Computed values

compound, symmetry, theory, remark, mixing energy relative to ZrB₂ and NbB₂ in the P6/mmm structure [meV per atom]
ZrNbB₄, "Immm, No. 71", DFT-r2SCAN, doubtful: it includes the strain energy of another functional's geometry, 2.270